{"compound": "In3Ga4Sb7", "space_group": "P1", "system": "neutral Sb vacancy (site 7 of 7), 28-atom cell, from the pure elements", "method": "PET-OMat-S+D3(BJ) (machine-learned potential)", "energy of formation [eV]": 2.3}
{"compound": "intermetallic LaY2Cu2Al7", "space_group": "C2/m, monoclinic", "system": "neutral copper interstitial, 36-atom supercell, referenced to the pure elements", "method": "DFT-PBEsol", "energy of formation [eV]": 2.2}
{"compound": "YIr6Ge3Si", "space_group": "P-6m2, hexagonal", "system": "neutral vacancy on the germanium sublattice, 33-atom supercell, referenced to the pure elements", "method": "DFT-PBEsol", "energy of formation [eV]": 3.4}
{"compound": "scandium indium aluminum nitride (Sc4InAlN6)", "space_group": "Pm, monoclinic", "system": "neutral vacancy on the nitrogen sublattice (next to 2 Al, 1 In and 3 Sc), 24-atom supercell, referenced to the pure elements", "method": "optB88-vdW", "remark": "doubtful: it includes the strain energy of another functional's geometry", "energy of formation [eV]": 3.7}